Formula, Symmetry, System, Functional, Remark, Result, observed
monoclinic Be₂Zn₃CdSe₂Te₄, #5, "ε = +2% along [100], all other strain components zero", hybrid DFT (HSE06), -, theoretical band gap Eg 2.11 eV, -
rhombohedral BeCd₄SeTe₄, #160, -, DFT (r2SCAN), -, electron effective mass 0.12 m_0, -
In3BN3P, P3m1, -2% biaxial strain in the (11-20) plane, DFT (r2SCAN), -, wavenumber of the lowest-lying optical phonon at the Brillouin zone centre (negative if imaginary) 55.34 cm^-1, -
CsLiTeBrCl5, P1, -, LAK, -, electron effective mass 1.74 m_0, -
TiO2, Pna21, -1% uniaxial strain along [010], DFT (PBEsol), -, cell length a 5.918 Å; lattice constant b 8.250 Å; lattice parameter c 5.918 Å; density 1.836 g cm⁻³; mean nearest-neighbor separation 1.804 Å; distance from oxygen to the closest atom in its first coordination shell 1.803 Å, unstrained TiO2 (phase not stated): density = 4.25 g/cm³ (theoretical density)
monoclinic BaMgSO, #11, at the lattice parameters of BaMnSO, hybrid DFT (HSE06), -, theoretical band gap Eg 3.61 eV, -
tetragonal Mg₃Pt₂Au, #123, (110) plane strained biaxially by -0.75%, PET-OMAD-S (machine-learned potential), -, wavenumber of the lowest-lying optical phonon at the Brillouin zone centre (negative if imaginary) 60.72 cm^-1, -
tetragonal V₃TaRu₂, #123, -, hybrid DFT (HSE06), doubtful: it includes the strain energy of another functional's geometry, ΔEf -0.33 eV per atom, -
BaYAuTe3, Cmcm, on the lattice of BaLaAuTe3, hybrid DFT (HSE06), -, theoretical band gap Eg 1.39 eV, -
orthorhombic SrPbO₂, #26, -, SevenNet-l3i5 (machine-learned potential), doubtful: it includes the strain energy of another functional's geometry, ΔEf -1.89 eV per atom, -
hexagonal NaTaSe₂, #187, -, r2SCANh, -, theoretical band gap Eg 0.94 eV, -
tetragonal scheelite bismuth orthovanadate, #88, -1% axial strain in the [001] direction, DFT (PBEsol), -, theoretical minimum direct band gap 2.142 eV, -
pyrite-type tin(IV) oxide, #205, -, HISS, -, theoretical minimum direct band gap 4.238 eV, "SnO2 (rutile, P42/mnm): band gap = 3.62 eV (298 K)"
CuAlS2, P63/mmc, +2.4% uniaxial strain along [11-20], DFT (PBEsol), -, wavenumber of the lowest-lying optical phonon at the Brillouin zone centre (negative if imaginary) 22.94 cm^-1; one-third of the trace of the high-frequency dielectric tensor 6.995; orientationally averaged refractive index in the long-wavelength limit 2.645, "unstrained CuAlS2 (chalcopyrite, I-42d): refractive index = 2.4"
rhombohedral NiMoO₃, #148, (0001) plane strained biaxially by -2%, DFT (PBEsol), -, V/N 9.7 A^3/atom, -
Cu2ZnI4, I-42m, +1% uniaxial strain along [100], DFT (PBEsol), -, εs 7.2, -